Calculated properties

Within PBEsol on r2SCAN geometries, interstitial Pb in organosilicate glass (SiCOH) with a CH3/Si ratio of 2/3 (mean over cells' lowest sites) (remark: not checked against measurements; the glass is a bond-switching model) is found to have a (2+/1+) double donor level above the valence band of 1.94 eV and a (1+/0) donor level above the valence band of 3.03 eV.

N substitutional at the S site of freestanding single-layer 1T-SnS2 was studied in r2SCAN+rVV10 with spin–orbit coupling (remark: the same atoms are lower as another defect; such values missed their lab check), where its (2+/1+) double donor level above the valence band equals -0.11 eV, its (2+/1+) double donor level below the conduction band equals 2.07 eV, its CTL (+2/+1) w.r.t. vacuum equals -7.22 eV, its (1+/0) donor level above the valence band equals -0.14 eV, its (1+/0) donor level below the conduction band equals 2.09 eV and its CTL (+1/0) w.r.t. vacuum equals -7.25 eV.

Within r2SCAN with HSE06 band edges, S on Ge's site in diamond-cubic Ge (Fd-3m) (remark: an unsure finite-size correction; spin-orbit coupling matters here, and is left out; this method missed its lab check) is found to have a (1+/0) donor level above the valence band of 0.45 eV and a (1+/0) donor level below the conduction band of 0.31 eV. When Ge (Fd-3m) is measured, the defect level below the conduction band is 0.3 eV (for S, donor (+/0), substitutional).

Within dielectric-dependent range-separated hybrid r2SCAN, free-standing 2H-MoS2 monolayer with Cr at the Mo site (remark: such values missed their lab check) is found to have a (1+/0) donor level above the valence band of 0.12 eV, a (1+/0) donor level below the conduction band of 2.63 eV, a CTL (+1/0) w.r.t. vacuum of -6.54 eV, a (0/1-) acceptor level above the valence band of 2.15 eV, a (0/1-) acceptor level below the conduction band of 0.60 eV and a CTL (0/-1) w.r.t. vacuum of -4.51 eV.

Within DD-r2SCAN, Ge on Si's site next to N on Si's site in diamond cubic Si (Fd-3m) (in its lowest form at each charge) is found to have a (1+/0) donor level above the valence band of 0.20 eV, a dε(+1/0)/dP, referenced to the VBM of 29 meV/GPa and a rate of change with pressure of EC − ET for the (+1/0) level of -46 meV/GPa.

Within rev-vdW-DF2, a V_Se+V_Se pair on neighbouring sites spanning the layer of free-standing 1T-PtSe2 monolayer (remark: an unsure charge correction; such values missed their lab check) is found to have a (2+/1+) double donor level above the valence band of -0.65 eV, a (2+/1+) double donor level below the conduction band of 1.95 eV and a CTL (+2/+1) w.r.t. vacuum of -6.51 eV.

Ti adatom (on S face) on free-standing Janus 2H-MoSSe monolayer was studied in HSE06 (remark: such values missed their lab check), where its (2+/1+) double donor level above the valence band equals 0.59 eV, its (2+/1+) double donor level below the conduction band equals 1.51 eV, its CTL (+2/+1) w.r.t. vacuum equals -5.47 eV, its (1+/0) donor level above the valence band equals 1.12 eV, its (1+/0) donor level below the conduction band equals 0.98 eV and its CTL (+1/0) w.r.t. vacuum equals -4.94 eV.

Within HSE06, Rh_i in α-aluminium oxide (net spin 2 μB at charge +1 and 1 μB at charge 0) is found to have a (1+/0) donor level above the valence band of 5.61 eV and a (1+/0) donor level below the conduction band of 2.51 eV.

the N_Te + V_Te pair on opposite faces of a free-standing 2H-MoTe2 monolayer was studied in dielectric-dependent range-separated hybrid r2SCAN (remark: such values missed their lab check), where its (1+/0) donor level above the valence band equals 0.67 eV, its (1+/0) donor level below the conduction band equals 1.23 eV, its CTL (+1/0) w.r.t. vacuum equals -4.73 eV, its (0/1-) acceptor level above the valence band equals 1.28 eV, its (0/1-) acceptor level below the conduction band equals 0.62 eV and its CTL (0/-1) w.r.t. vacuum equals -4.12 eV.

Within HSE06, As on Si's site next to interstitial H in alpha-quartz SiO2 (P3221) (net spin 0 μB at charge 0 and 1 μB at charge -1) (remark: it has rearranged away from the named sites; one charge is never the lowest (negative U)) is found to have a (0/1-) acceptor level above the valence band of 7.14 eV and a (0/1-) acceptor level below the conduction band of 0.68 eV.

Within r2SCAN with HSE06 band edges, P_i in boron nitride (F-43m) (remark: a lower state may be missing; an unsure finite-size correction; the host's gap may be too narrow; the guest may have taken a host atom's site) is found to have a (3+/1+) transition level above the valence band of 1.92 eV and a (3+/1+) transition level below the conduction band of 3.87 eV.

Within DD-r2SCAN, H_i in sinoite (disilicon dinitride oxide) (net spin 0 μB at charge +1 and 1 μB at charge 0) (remark: one charge is never the lowest (negative U)) is found to have a (1+/0) donor level above the valence band of 5.07 eV and a (1+/0) donor level below the conduction band of 2.98 eV.